rVV10 gives C₅H₁₀N₁₀O₂ (No. 2) a hole conductivity effective mass (directional harmonic mean) of 4.628 m_0.
rVV10 gives C₂₀H₁₄F₄O₄ (No. 2) (at p = 2 GPa) a calculated bandgap of 2.27 eV.
r2SCAN gives SrMg₆As₂ (No. 123) (at p = 3 GPa) (remark: doubtful) a DOS within ~0.2 eV of EF of 0.364 states/eV per atom.
rev-vdW-DF2 predicts that Al₂SeSCl₂ (No. 6) (uniaxially strained by -1.2% along [010]) has a mean atomic volume of 24.5 A^3/atom.
PET-MAD-S 1.6+D3(BJ) (machine-learned potential) gives C₅N₄ (No. 161) (+6.75% [11̄00]/[112̄0] shear strain) a strain energy per atom of 1.762 meV/atom and a τ of 0.524 GPa.
HSE06 predicts that mercury sulfide (No. 160) has a calculated lowest direct bandgap of 0.439 eV. Experimentally, HgS (red, P3121) has a band gap of 2.07 eV.
PBEsol gives tantalum phosphide (No. 109) (uniaxially strained by -2% along [001]) a mean atomic volume of 15.3 A^3/atom.
PBEsol predicts that Zr₂PdZn (No. 225) has a DOS within ~0.2 eV of EF of 1.379 states/eV per atom and a ⟨vF⟩ of 2.753 10⁵ m/s.
r2SCAN+rVV10+SOC gives TiSn₂S₆ (No. 148) (remark: doubtful: it includes the strain energy of another functional's geometry) a formation energy of -0.85 eV atom⁻¹.
PBEsol+U predicts that lithium orthoantimonate (No. 139) has a calculated bandgap of 1.87 eV.
r2SCAN predicts that BaSrCaFeO₆ (No. 129) has a density ρ of 5.147 g/cm³, an average nearest-neighbor distance ⟨dNN⟩ of 2.073 Å, a unit-cell edge length a of 5.752 Å and a cell parameter along the c axis of 8.130 Å.
HSE06 gives Ba₃GeSe₄ (No. 123) (keeping the Ba₃GeS₄ lattice) a strong-absorption edge at α = 10 × 10⁴ cm⁻¹ of 1.978 eV, a R(589 nm) of 35.09 %, a refractive index at 589 nm of 3.434, an optical extinction coefficient at a wavelength of 589 nm of 1.224, a refractive index at 193 nm of 2.165 and an optical extinction coefficient at a wavelength of 193 nm of 1.120.
PET-OMat-S (machine-learned potential) predicts that Li₂CaY₃S₆ (No. 12) has an arithmetic mean of the Voigt and Reuss shear moduli of 36.70 GPa, a VRH Young's modulus of 90.60 GPa, a Hill-averaged Poisson ratio of 0.234, a polycrystalline longitudinal sound velocity of 5.597 km/s, a shear sound speed (polycrystalline) of 3.297 km/s and a Debye characteristic temperature from elastic data of 394.1 K.
HSE06+D3 gives C₆H₄F₈N₂O₆ (No. 2) (uniaxially strained by -1.5% along [100]) a calculated lowest direct bandgap of 6.447 eV.
PET-OMat-S (machine-learned potential) predicts that PtCoCu₆ (No. 123) (biaxially strained by +2.4% in the (001) plane, cell otherwise fixed) has a strain energy per atom of 13.48 meV/atom and an average in-plane stress (tensile positive) of 6.925 GPa.
MACE-MPA-0+D3(BJ) (machine-learned potential) predicts that CaY₂O₄ (No. 227) has an arithmetic mean of the Voigt and Reuss shear moduli of 41.66 GPa, a VRH Young's modulus of 111.2 GPa, a C11 of 146.9 GPa, a C12 of 94.10 GPa, a C44 of 56.58 GPa and a Hill-averaged Poisson ratio of 0.334.
HSE06 gives CdBH₅ (No. 15) a formation energy of 0.05 eV atom⁻¹.
r2SCAN gives Na₂LuScTe₄ (No. 10) (remark: doubtful) a conduction-band effective mass of 0.59 m_0.
r2SCAN+SOC gives Au₄SnGeSb₂ (No. 74) (ordering with Imma symmetry, 62% of pairs unlike) a calculated bandgap of 0.00 eV.
HSEsol predicts that Zn₃STe₂ (No. 21) has a calculated bandgap of 1.09 eV.
r2SCAN gives Au₄CdHgBr₈ (No. 38) (keeping the Ag₄CdHgBr₈ lattice) an average nearest-neighbor distance ⟨dNN⟩ of 2.508 Å and an average distance from the Au site to its 4 nearest neighbors of 2.685 Å.
LDA gives Cd₂Hg₂S₃Se (No. 6) (-0.75% (010) biaxial strain) a strain energy per atom of 0.670 meV/atom and an average in-plane stress (tensile positive) of -0.566 GPa.
PBEsol predicts that Fe₃NiSi₄ (No. 146) (at p = 5 GPa) has a mean atomic volume of 10.6 A^3/atom.
PBEsol predicts that Ga3AlPSb3 (R3m) (+1% biaxial strain in the (0001) plane) has a mean atomic volume of 27.0 A^3/atom.